Simulation summary

Task: estimate the DFT-PBEsol result for Sr2NbO4 in I4/mmm, no. 139 (remark: the magnetic order is undecided).
Answer: net magnetic moment μ 0.00 Bohr magnetons per atom